DFT results

When the Pbcn AlTaO$_4$ (010)/I4/mmm Ca$_4$As$_2$O (001) interface is calculated with r2SCAN+rVV10 with HSE06 band edges, the E$_v$(film) - E$_v$(substrate) is -3.11 eV and the E$_c$(film) - E$_c$(substrate) is 0.00890 eV.
When the Ir (111)/K-ended KMgF$_3$ (001) interface is calculated with r2SCAN+rVV10 (remark: this method failed a lab check: a work of adhesion's change between two substrates), the interfacial work of separation is 0.370 J/m2, the work of adhesion (capped at twice the metal surface energy) is 0.369 J/m2 and the Young–Dupré contact angle is 151 deg.
When the P$\bar{4}$m2 InGaSb$_2$ (100) [zincblende (110)]/Pm$\bar{3}$m TlBr (110) interface is calculated with r2SCAN+rVV10 with HSE06 band edges, the E$_v$(film) - E$_v$(substrate) is 1.86 eV and the E$_c$(film) - E$_c$(substrate) is 0.118 eV.
When I4$_1$/amd YSi$_2$ (001) deposited on Fm$\bar{3}$m TiN (100) is calculated with r2SCAN+rVV10, the interfacial work of separation is 1.21 J/m2, the d$_{min}$ (film–substrate) is 1.90 Å and the Φ(film) − Φ(substrate) is 1.76 eV.
We ran r2SCAN+rVV10 with HSE06 band edges on the P6$_3$/mmc LiNbO$_2$ (0001)/Pbam Bi$_2$Al$_4$O$_9$ (010) interface and found that its E$_v$(film) - E$_v$(substrate) is 3.77 eV and its E$_c$(film) - E$_c$(substrate) is 2.27 eV.
We ran r2SCAN+rVV10 on Pm$\bar{3}$m TlCl (110) deposited on Pm$\bar{3}$m BaSnO$_3$ (100) and found that its interfacial work of separation is 0.964 J/m2, its d$_{min}$ (film–substrate) is 2.50 Å and its interfacial dipole energy is 0.199 eV.
When I4$_1$/amd Sn (110) deposited on Fd$\bar{3}$m LiGa (111), lattice match 4 is calculated with r2SCAN+rVV10, the interfacial work of separation is 1.19 J/m2, the d$_{min}$ (film–substrate) is 2.70 Å and the Φ(film) − Φ(substrate) is 1.48 eV.
When the interface of AlAs$_{0.5625}$Sb$_{0.4375}$ with In$_{0.25}$Al$_{0.75}$As, pseudomorphic on InP(001) is calculated with HSE06 + spin-orbit coupling, the E$_c$(second layer) - E$_c$(first layer) is -0.0665 eV, the E$_v$(first layer) - E$_v$(second layer) is 0.267 eV, the calculated band gap E$_g$ of the first layer is 1.55 eV and the calculated band gap E$_g$ of the second layer is 1.75 eV.